Cs3CoS3 (space group C2/c) was studied in r2SCAN meta-GGA, where its density equals 3.57 g/cm³ and its cohesive energy equals 3.30 eV/atom.
Within GGA-PBE, CuCr2S4 (space group Pbam, No. 55) is found to have a density of 4.26 g/cm³, an energy above competing phases of 337 meV/atom, a cohesive energy of 3.74 eV/atom and a states at Fermi level of 0.49 per eV per atom.
Within r2SCAN meta-GGA, W3ReB4 (space group Pmm2, No. 25) is found to have a density of 15.80 g/cm³, an energy above competing phases of 87 meV/atom, a cohesive energy of 7.31 eV/atom and a states at Fermi level of 0.39 per eV per atom.
K2NiMnCl6 (space group P2_1/m, No. 11) was studied in r²SCAN+U+rVV10, where its density equals 2.92 g/cm³ and its energy above competing phases equals 19 meV/atom.
SnIrSe (space group P21/c) was studied in GGA-PBE, where its density equals 10.36 g/cm³, its energy above competing phases equals 13 meV/atom and its cohesive energy equals 4.77 eV/atom.
Mn2VSbO6 (space group R-3, No. 148) was studied in r²SCAN+U, where its density equals 5.32 g/cm³.
Within r²SCAN+U, LiCo2TeO6 (space group Fdd2, No. 43) is found to have a density of 5.42 g/cm³.
GdInF6 (space group P2_1/m, No. 11) was studied in r2SCAN meta-GGA, where its density equals 6.64 g/cm³, its energy above competing phases equals 23 meV/atom and its cohesive energy equals 5.05 eV/atom.
KSrMo8O12 (space group P4/m, No. 83) was studied in r2SCAN meta-GGA, where its density equals 6.86 g/cm³, its cohesive energy equals 5.72 eV/atom and its states at Fermi level equals 0.316 per eV per atom.
Ni6Ge2P (space group P-62m, No. 189) was studied in GGA-PBEsol, where its density equals 8.59 g/cm³ and its states at Fermi level equals 0.22 per eV per atom.
Cs2CuTaS4 (space group Fddd, No. 70) was studied in r²SCAN+rVV10, where its density equals 4.40 g/cm³ and its cohesive energy equals 4.61 eV/atom.
Within r2SCAN meta-GGA, U3NbSb5 (space group P6_3/mcm, No. 193) is found to have a density of 10.16 g/cm³, an energy above competing phases of -7 meV/atom, a cohesive energy of 4.55 eV/atom and a states at Fermi level of 0.66 per eV per atom.
Within r2SCAN meta-GGA, KTcO(PO4) (space group Cm, No. 8) is found to have a density of 3.43 g/cm³ and a cohesive energy of 5.16 eV/atom.
CsVF6 (space group P6_3mc, No. 186) was studied in r²SCAN+rVV10, where its density equals 3.17 g/cm³ and its cohesive energy equals 4.49 eV/atom.
Within r²SCAN+rVV10, BaCoS2 (space group Cmcm, No. 63) is found to have a density of 4.63 g/cm³, an energy above competing phases of -1 meV/atom and a cohesive energy of 4.82 eV/atom.
Rb2KFe2S4 (space group Cmcm, No. 63) was studied in r2SCAN meta-GGA, where its density equals 3.03 g/cm³ and its cohesive energy equals 3.69 eV/atom.